Simulation summary

When tricarbonyl(2,3-dimethylbutadiene)ruthenium adsorbed on a full inhibitor layer of aniline (bound by aniline → C6H6N* + ½ H2; 4.5 per nm²), less one molecule per cell, on bare (100) face of TiN (1.78 nm² supercell, gas pressure 10 Pa) is calculated with transition-state theory on r²SCAN+rVV10 (remark: not checked against measurements; with estimated vibrations), the log₁₀ of the equilibrium fractional surface coverage of the undissociated molecule at 250 °C, reactions excluded is -10.3.